Calculated properties

We ran HSE06 on copper manganese arsenide (space group Pnma, No. 62) and found that its calculated minimum direct band gap is 0.62 eV.
We ran HSE06 on Cs₂K₂BeP₂ (space group R-3m, No. 166) and found that its calculated minimum direct band gap is 1.84 eV.
When lanthanum triiodide (space group Cmcm, No. 63) is calculated with HSE06, the calculated minimum direct band gap is 3.01 eV.
We ran r2SCAN0 on cesium fluorosilicate (space group Fm-3m, No. 225) and found that its calculated minimum direct band gap is 10.69 eV, its D_calc is 3.90 g cm⁻³ and its ΔE vs. competing phases is -90 meV atom⁻¹.
When indium oxychloride (space group Pmmn, No. 59) is calculated with vdW-DF3-opt2, the calculated minimum direct band gap is 2.56 eV.
We ran HSEsol on KAu₂As (space group R-3m, No. 166) and found that its calculated minimum direct band gap is 1.65 eV, its D_calc is 6.35 g cm⁻³ and its ΔE vs. competing phases is 53 meV atom⁻¹.
When Cu₂NiO₃ (space group C2/m, No. 12) is calculated with r²SCAN, the calculated minimum direct band gap is 1.20 eV.
Measurements on Bi2S3 (Pnma) find a smallest direct gap of 1.7 eV (electrodeposited film). We ran PBEsol on Bi2S3 (space group Pnma) and found that its calculated minimum direct band gap is 1.22 eV.